Calculated properties

Within MS2, Ti₂InN (R3m) is found to have a DOS within ~0.2 eV of E_F of 0.550 states/eV per atom and a mean Fermi velocity ⟨v_F⟩ of 2.853 10⁵ m/s.
BaMg7O8 (P-6m2) was studied in B1WC, where its calculated bandgap energy equals 3.06 eV.
Within DFT (r2SCAN), CaMgTe₂ (R3̄m) is found to have a crystal density of 4.521 g cm⁻³, an average nearest-neighbor distance of 3.045 angstrom, an a-axis lattice constant of 4.356 angstrom, a c-axis length of 21.43 angstrom and an average nearest-neighbor distance at the 6-coordinate Te site of 3.087 angstrom.
Within DFT (r2SCAN), VCr₂SiC₄ (P3m1) (remark: without LO-TO splitting) is found to have a highest optical phonon frequency at Γ of 769 1/cm.
Within hybrid DFT (HSE06), ordered In₀.₂Al₀.₄Ga₀.₄P₀.₂As₀.₈ (Cm) is found to have a highest zone-center phonon frequency of the computed cell of 409.6 1/cm and an energy relative to the composition-weighted average of InAl₄PAs₄ and InGa₄PAs₄ in their Cm forms of 0.564 meV/atom.
Cu5Ge (C2/m) was studied in DFT (PBEsol), where its DOS within ~0.2 eV of E_F equals 0.308 states/eV per atom, its polycrystalline shear modulus in the Voigt-Reuss-Hill approximation equals 47.44 GPa, its Young's modulus (Voigt–Reuss–Hill average) equals 129.2 GPa, its ν_VRH equals 0.362, its speed of sound (longitudinal, polycrystalline) equals 4.910 km/s and its polycrystalline transverse sound velocity equals 2.285 km/s.
BaBe₂N₂ (I4/mcm) was studied in DFT-LDA, where its atomic volume equals 12.9 Å^3/atom.
Ba₂PtSe (P4/mmm) was studied in PET-MAD-S 1.6 (machine-learned potential), where its elastic constant C44 equals 14.72 GPa, its ν_VRH equals 0.268, its speed of sound (longitudinal, polycrystalline) equals 3.246 km/s, its polycrystalline transverse sound velocity equals 1.827 km/s and its Θ_D (elastic) equals 185.8 K.
Within optB88-vdW, TaRu₅Si₄ (P4/mmm) is found to have a calculated bandgap energy of 0.00 eV.
Within MACE-MPA-0 (machine-learned potential), Li₆BiSb (P4/mmm) is found to have an energy relative to the composition-weighted average of Li₃Sb and Li₃Bi in their Fm3̄m forms of 2.696 meV/atom.
BaPbZr2O6 (Imm2) was studied in DFT (PBEsol), where its atomic volume equals 14.5 Å^3/atom.
AuAlTe2 (I-42d) was studied in optB86b-vdW, where its atomic volume equals 30.2 Å^3/atom.